Computed values

compound & method & remark & interface separation energy [J m-2] \\
\hline
bcc Ta(110) deposited on zinc-blende BeTe(110) & r2SCAN+rVV10 & this method failed a lab check: work of separation & 2.01 \\